Calculated properties

We ran DFT (r2SCAN) on 3R-MoS$_{2}$ and found that its Frohlich parameter (hole) is 0.0090 and its electron Fröhlich coupling constant is 0.0086.